Simulation summary

PbZnSSe (space group Pmm2) | r²SCAN (remark: doubtful) | mean electron mass 0.44 m_e